Calculated properties

At the r²SCAN level, CoRh2Zn (P4/mmm) shows a bulk modulus of 209 GPa. According to PBEsol, Al4CuMo (P4/mmm) has a bulk modulus of 107 GPa. According to WC, NaCd2GaO4 (I-42m) (remark: doubtful: it relaxed to a cell whose proportions differ from the given one's by over 8%) has a bulk modulus of 69 GPa. According to PBEsol, SrAuGe3 (I4mm) has a bulk modulus of 75 GPa.